Simulation summary

MS-B86bl predicts that Hf2MnIr [Fm-3m, No. 225] (remark: doubtful) has an average DOS within approximately ±0.4 eV of the Fermi level of 0.278 states/eV per atom.

DFT-r2SCAN gives substitutional iridium on the platinum site (Ir(Pt)) in PtAl8 [I4/mmm, No. 139] (1 out of 8) an average DOS within approximately ±0.4 eV of the Fermi level of 0.378 states/eV per atom.

HSEsol predicts that YPt9Ga2 [P4/mmm, No. 123] has an average DOS within approximately ±0.4 eV of the Fermi level of 0.457 states/eV per atom.

DFT (LDA) gives the neutral argon interstitial (Ar(i)) in Mg3Sc4Ru [P4/mmm, No. 123] (32-site supercell) an average DOS within approximately ±0.4 eV of the Fermi level of 0.863 states/eV per atom.

vdW-DF-cx predicts that substitutional cadmium on the palladium site (Cd(Pd)) in Pd3In [Pm-3m, No. 221] (1 out of 24) has an average DOS within approximately ±0.4 eV of the Fermi level of 0.627 states/eV per atom.

DFT-r2SCAN predicts that substitutional magnesium on the manganese site (Mg(Mn)) in MnCoPd3Ni3 [P4mm, No. 99] (1 out of 4) has an average DOS within approximately ±0.4 eV of the Fermi level of 0.770 states/eV per atom, a spin polarisation near the Fermi level of -57.99 %, a net μ_spin per cell of 31.52 μB and a max. atomic spin moment m_s of 3.851 μB.

DFT-r2SCAN gives a neutral hafnium antisite on the molybdenum site (Hf(Mo)) (site 2 of 2) in HfMo2N3 [P6322, No. 182] (36-site supercell) an average DOS within approximately ±0.4 eV of the Fermi level of 0.358 states/eV per atom.

BLYP predicts that La8PtAu2 [C2/m, No. 12] has an average DOS within approximately ±0.4 eV of the Fermi level of 1.115 states/eV per atom.